r2SCAN+rVV10 run on Bi2ClCu3O4Y (space group P4mm, No. 99) finished: volume = 15.6 Å³ per atom